First-principles data

formula	symmetry	system	functional	remark	defect formation energy [eV]
MgTa2O6	Pmn21, orthorhombic	neutral Mg vacancy, vs. pure elements, 36 atoms/cell	SevenNet-0 (machine-learned potential)	-	6.80
Ga2AlInAs2BiSb	Pm, monoclinic	neutral Sb vacancy, vs. pure elements, 32 atoms/cell	PBEsol	doubtful	1.90